Calculated properties

formula & case & method & remark & result \\
\hline
Si(001)-2×1 surface without adsorbates & band of the Si-H stretch of SiH bonded to three Si (one mode per cell) at the reacting site after the step H2O(g) → OH* + H* (at the two atoms of one dimer (bare Si and bare Si)), cell area 2.4 nm² & rev-vdW-DF2 & the product may have lower forms & ν̃_harm 2084 1/cm \\
α-quartz SiO2(10-10) with 7.6 vicinal silanols per nm² & band of the Si-O stretch of OH bonded to Si (mixed with the motion of the slab's own bonds; the lower in wavenumber of 2 such; 5 modes per cell), cell area 1.3 nm² & r2SCAN+rVV10 & such values missed their lab check in r2SCAN+rVV10 & intensity-weighted band center in the harmonic approximation 897 1/cm; harmonic wavenumber with deuterium substituted for hydrogen 890 1/cm \\